| compound | space group | theory | result | experiment |
|---|---|---|---|---|
| ottemannite Sn2S3 | Pnma | r2SCAN+rVV10 | ρ_calc 4.67 g/cc; decomposition energy (negative if stable) -1 meV/atom; energy of cohesion 3.75 eV/atom | density = 4.806 g/cm³ (ottemannite, calculated from X-ray cell) |
| Fe2(AsO4)(PO4) | P1 | r2SCAN+U | mean atomic volume 17.4 Å³/atom | - |
| Zn4FeScO7 | P3m1 | r2SCAN+U | formation enthalpy -2.12 eV/atom | - |
| V(OH)3 | Cc | r2SCAN+U+rVV10 | maximum local magnetic moment 1.56 Bohr magnetons; spontaneous magnetization 0.45 T; magnetic energy difference ΔE = E_other − EFM (lowest-energy other order) 6 meV per magnetic atom | - |
| Ra2DyBiO6 | Fm-3m | r2SCAN+rVV10 | ρ_calc 9.41 g/cc; decomposition energy (negative if stable) -128 meV/atom | - |
| EuY2Pt2 | R-3 | r2SCAN meta-GGA | ρ_calc 9.59 g/cc; decomposition energy (negative if stable) 43 meV/atom; energy of cohesion 5.41 eV/atom; N(EF) 0.85 per eV per atom | - |
| Hf3N3SeCl | R-3m | HSE06 hybrid DFT | calculated Eg (direct) 3.01 eV | - |
| B2 TlBr | - | r2SCAN meta-GGA | ρ_calc 7.39 g/cc; decomposition energy (negative if stable) -179 meV/atom; energy of cohesion 2.68 eV/atom | density = 7.462 g/cm³, cohesive energy = 2.389 eV per atom (CsCl type) |
| MnO | P63/mmc | r2SCAN+U | formation enthalpy -1.94 eV/atom | MnO (cubic, Fm-3m): formation enthalpy = -385.1 kJ/mol, or -1.996 eV/atom (298 K) |
| Y4Mn3I | I4/mmm | DFT (PBE) | maximum local magnetic moment 3.67 Bohr magnetons; spontaneous magnetization 0.00 T; absolute value of the spin polarization at EF 0.0 %; magnetic energy difference ΔE = E_other − EFM (lowest-energy other order) -7.6 meV per magnetic atom | - |
| K2ZnSnSe4 | I-42m | HSE06 hybrid DFT | calculated bandgap 2.73 eV | - |
| ordered Na0.5Li0.5SbO3 | C2/m | HSE06 hybrid DFT | calculated bandgap 4.78 eV | - |